1. solid GaF3 (R-3c), etch reaction GaF3(s) + 2 CO(g) → GaF3(CO)2(g): rev-vdW-DF2//r2SCAN+rVV10 (remark: only r2SCAN+rVV10 has a lab check's verdict) overall reaction energy per atom removed 1.43 eV